Simulation summary

| compound | system | functional | remark | result |
|---|---|---|---|---|
| amorphous HfO2 with 6.7 OH per nm² | HfCl4 adsorbed on a full inhibitor layer of dichlorodimethylsilane (bound by SiMe2Cl2 + H* → SiC2H6Cl* + HCl; 3.3 per nm²), less one molecule per cell,, 1.19 nm² cell, gas at 10 Pa | transition-state theory on ωB97M-V//r²SCAN+rVV10 | not checked against measurements; one patch of a glass that a learned potential made; with estimated vibrations | log10 of the equilibrium fractional coverage by the intact molecule at 250 °C, ignoring reactions -0.6 |
| bare TiN(100) | Mo(CO)6 adsorbed on a full inhibitor layer of hexanethiol (bound by HexSH → C6H13S* + ½ H2; 5.6 per nm²), less one molecule per cell,, 1.78 nm² cell, gas at 10 Pa | transition-state theory on rev-vdW-DF2//r²SCAN+rVV10 | not checked against measurements; with estimated vibrations | log10 of the equilibrium fractional coverage by the intact molecule at 250 °C, ignoring reactions -9.2 |
| a-SiO2 (4.1 OH/nm²) | reaction O-H* + Al(iBu)3 → O-Al(iBu)2* + isobutane (Al(iBu)3 = triisobutylaluminium) at a full inhibitor layer of (dimethylamino)trimethylsilane (bound by SiMe3(NMe2) + H* → SiC3H9* + C2H7N; 2.8 per nm²), 1.45 nm² cell, gas at 10 Pa | transition-state theory on optB88-vdW//r²SCAN+rVV10 | not checked against measurements; one patch of a glass that a learned potential made; the slab has a lower form; with estimated vibrations | Arrhenius activation energy of the reaction from the adsorbed state at 250 °C 1.67 eV; log k (base 10, k in s⁻¹) for the surface reaction from the adsorbed state at 250 °C -4.4; log10 of the reverse rate constant in s⁻¹ at 250 °C -15.6; Arrhenius-form activation energy for release of the gaseous product from the surface at 250 °C 0.47 eV; log10 of the rate coefficient for desorption of the gaseous product in s⁻¹ at 250 °C 10.8; log10 of the fraction of impinging molecules that react at 250 °C -15.3 |
| bare W(110) slab | WOCl4 adsorbed on a full inhibitor layer of (dimethylamino)trimethylsilane (bound by SiMe3(NMe2) → SiC5H14N* + ½ H2; 2.0 per nm²), less one molecule per cell,, 1.48 nm² cell | r²SCAN+rVV10 | not checked against measurements | adsorption energy for molecular (undissociated) adsorption, negative if favourable -4.80 eV |